V₅Mo₃ (#123)
functional: r2SCAN
formation energy: -0.1 eV per atom